## Mo6 cluster on defective freestanding 1L-MoS₂, with 1 of every 16 top-face S atoms missing, best structure from the search, no reaction with the substrate
PBEsol results
remark: the same calculation in r2SCAN+rVV10 missed its lab check
E_f/atom, referenced to the bulk metal: 2.12 eV
average energy per atom needed to remove all atoms of the cluster from the surface to vacuum as free atoms: 5.00 eV

## W(110) (clean surface), MoOF4 adsorbed on a full inhibitor layer of aniline (bound by aniline → C6H6N* + ½ H2; 2.0 per nm²), less one molecule per cell,, simulation cell cross-section 1.48 nm²
r²SCAN+rVV10 results
remark: not checked against measurements
adsorption energy of the intact molecule, negative when bound: -4.87 eV

## amorphous HfO2 with 6.7 OH per nm², reaction O-H* + Hf(NMe2)4 → O-Hf(NMe2)3* + HNMe2 (Hf(NMe2)4 = tetrakis(dimethylamido)hafnium) at a full inhibitor layer of chlorotrimethylsilane (bound by SiMe3Cl + H* → SiC3H9* + HCl; 2.5 per nm²), less one molecule per cell,, 1.19 nm² cell
optB88-vdW//r²SCAN+rVV10 results
remark: not checked against measurements; one patch of a glass that a learned potential made
E(adsorbed products) − E(separated reactants): -1.71 eV
reaction energy to the fully separated products, referenced to the separated reactants: -1.54 eV

## alpha-Al₂O₃ (R3̄c), H-Cl pair (Hᵢ–Cl(O)), lowest-energy structure taken separately for each charge
HSE06 results
remark: not checked against measurements
ε(+2/0) − E_VBM at ΔV/V = -1.5% (hydrostatic): 5.210 eV
ε(+2/0) − E_VBM at ΔV/V = +1.5% (hydrostatic): 5.217 eV
CTL (+2/0) referenced to the valence band edge, -2% in-plane biaxial strain on (001): 5.338 eV
CTL (+2/0) referenced to the valence band edge, +2% in-plane biaxial strain on (001): 4.880 eV
defect level E(+2/0) − Ev in the most stable orientation, uniaxially stressed along [100] to -1% strain: 5.235 eV
defect level E(+2/0) − Ev in the most stable orientation, uniaxially stressed along [100] to +1% strain: 5.166 eV

## Ir (Fm3̄m), randomly placed interstitial N atoms, 5.8 defects per 100 lattice sites
LDA on PBEsol geometries results
DOS at EF: 0.92 states/(eV atom)

## low-density amorphous structure of InGaZnO₄ at 5.53 grams per cubic centimetre, O atom (neighbours Ga at 1.87 Å (which has 4 O), Zn at 1.95 Å (3 O), Zn at 2.05 Å (4 O), In at 2.38 Å (6 O); 3.64 Å from the defect) at an O vacancy holding one H (charge -1; as H on metal; the missing O was bonded to 1 Ga and 2 Zn; nearest metals Ga at 1.8 Å, Zn at 2.1 Å, Zn at 2.6 Å, In at 2.9 Å and Ga at 3.1 Å)
LAK on r²SCAN geometries results
remark: such values missed their lab check; a learned potential made the glass; the structure isn't a minimum in HSE06; it may ionize in a larger cell; metals trap two of the electrons, and in HSE06 such forms are almost never as stable as charge +1; includes a lasting rearrangement of the glass; the sign means little, as η is near 1
¹⁷O QCC (C_Q): -1.63 MHz
EFG asymmetry parameter η: 0.83

## MoPt₂ (Immm)
LAK results
remark: not checked against measurements; the lattice has imaginary phonons at 295 K in one or more functionals
Sharvin conductance per unit area through the (001) plane: 0.604 ×10¹⁵ S/m²
Sharvin conductance per unit area through the (100) plane: 1.23 ×10¹⁵ S/m²
Sharvin conductance per unit area through the (010) plane: 0.752 ×10¹⁵ S/m²
Sharvin conductance per unit area through the (110) plane: 1.09 ×10¹⁵ S/m²
Sharvin conductance per unit area through the (101) plane: 1.19 ×10¹⁵ S/m²
Sharvin conductance per unit area through the (011) plane: 0.722 ×10¹⁵ S/m²

## reaction SiI2* → SiI* + I* on Si-terminated ZrSi2(021) (axes c < a < b)
r²SCAN+rVV10//rev-vdW-DF2 results
remark: the same calculation in rev-vdW-DF2 missed its lab check
energy barrier for the surface reaction from the adsorbed initial state: 0.09 eV
energy of the activated complex relative to the reactant in the gas phase: -2.73 eV

## gaseous InMe(acac), name: (acetylacetonato)(methyl)indium
r²SCAN-D4//ωB97X-D3(BJ) results
remark: not checked against measurements
vertical ionization energy: 6.88 eV
IE_ad: 5.86 eV
EA_vert: 0.84 eV
EA_adiab: 1.43 eV
first VDE of the corresponding monoanion: 2.01 eV

## interstitial H in amorphous In-Ga-Zn oxide (In:Ga:Zn = 3:1:2), charge +1, as a hydroxyl whose O is bonded to Zn at 2.02 Å, In at 2.13 Å, In at 2.38 Å, with the next O 2.47 Å from H
r2SCAN results
remark: a learned potential made the glass; this method's wavenumbers just missed their lab check
harmonic O-H stretching frequency: 3684 cm-1
r(O–H): 0.970 Å
net charge on H by Bader partitioning: 0.60 e

## bare Cu(111), C atom (bonded to 3 H and Sb; one of 3 alike) of intact adsorbed SbMe3, coverage 1.14 per nm²
RPBE ΔSCF on r²SCAN+rVV10 geometries results
remark: its lab check passed, but had no case like this
C 1s core-level binding energy relative to EF (calibrated against one experimental peak): 284.28 eV

## amorphous WO3 with 4.1 OH per nm² (a model of tungsten's native oxide), butanethiol adsorbed, 1.46 nm² cell
transition-state theory on optB88-vdW//r²SCAN+rVV10 results
remark: not checked against measurements; one patch of a glass that a learned potential made
Arrhenius activation energy for molecular desorption (250 °C): 0.91 eV
log10 of the molecular desorption rate constant in s⁻¹ at 150 °C: 6.4
log10 of the molecular desorption rate constant in s⁻¹ at 250 °C: 8.5
log10 of the molecular desorption rate constant in s⁻¹ at 350 °C: 9.9
log10 of the molecular desorption rate constant in s⁻¹ at 450 °C: 10.9